Simulation summary

compound  symmetry  functional  result
Cl2F2Hf  P2/c  r²SCAN+rVV10  energy above hull (E_hull) 92 meV atom⁻¹; E_coh 5.27 eV per atom; ρ 4.27 g/cc; ΔEf with SOC -3.048 eV per atom
AsBr6Na3  P2_1/c  r²SCAN+rVV10  ⟨q_Bader⟩(Na) 0.88 e; ⟨q_Bader⟩(As) 1.09 e; ⟨q_Bader⟩(Br) -0.62 e
ZrVB2  Amm2  DFT (r2SCAN)  colour parameter L* 76; a* value 1; b* 3; colour coordinate C* (CIELAB) 4
SrCaPb2Cl8  P2/m  r²SCAN+rVV10 shifted to the HSE06 gap  refractive index at 589 nm at 29° to the c axis 1.85; refractive index at 589 nm in a direction 29° from the a axis 1.88; refractive index nb at 589 nm 1.91
Ga2Mg8Zn3  Cmmm  DFT (r2SCAN)  interband ε2 at 3 eV 12; interband ε2 at 5 eV 2.1
S3Se4Y8Zn  R-3m  DFT (r2SCAN)  B0 80 GPa
Te3Y4  I-43d  r²SCAN+rVV10  colour parameter L* 75; a* value 1; b* 7; colour coordinate C* (CIELAB) 8
NbPd3Se4  P-43m  r²SCAN+rVV10  volume per atom 24 Å³ per atom
Au2BaS4Sn  C222_1  r²SCAN+rVV10  Vzz(Ba) 5.35 ×10²¹ V/m²; Ba-site field-gradient asymmetry parameter 0.32; absolute value of the nuclear quadrupole coupling constant of barium 30.5 MHz; Ba NQR frequency ν_NQR (highest line) 15.5 MHz; Vzz(Sn) 2.76 ×10²¹ V/m²; Sn-site field-gradient asymmetry parameter 0.21
Bi3S4  C2/m  r²SCAN+rVV10  ⟨q_Bader⟩(Bi) 1.22 e; ⟨q_Bader⟩(S) -0.91 e
Br5ClK2Mo  C2  r²SCAN+U+rVV10  number of 3p electrons per chlorine atom in filled states 5.4; DOS-weighted average of E − E_VBM over occupied Cl 3p states -2.35 eV
hexagonal BN  -  r²SCAN+rVV10 shifted to the HSE06 gap  direct absorption onset at α = 1 μm⁻¹ 4.90 eV; calculated offset of the absorption onset above the band gap 0.03 eV; direct absorption onset at α = 10 μm⁻¹ 5.07 eV; α_dir(589 nm) 0.00 per μm; ideal solar cell efficiency η (thickness L = 0.5 μm, direct absorption) 0.0 %